Computed values

monoclinic ordered InSb<sub>0.2</sub>As<sub>0.8</sub> [No. 8] was studied in PBE+SOC (remark: doubtful: it includes the strain energy of another functional's geometry), where its formation energy from the elements equals -0.2 eV atom⁻¹.